Computed values

With r2SCAN+rVV10, we obtain for PdPt3 (Pm-3m) a magnetic moment of 0.00 Bohr magnetons per atom.
With HSE06, we obtain for tetragonal Pd2SeI2 (I-4m2, no. 119) a calculated VBM–CBM gap of 0.58 eV.
Calculations on LiAs3O4Cl2 (P21) with r2SCAN+rVV10 yield a magnetic moment of 0.00 Bohr magnetons per atom.
With r2SCAN with independent particles and HSE06's gap, at 589 nm, we obtain for monoclinic Nb2ThCaO8 (C2, no. 5) a real refractive index (589 nm) of 2.13.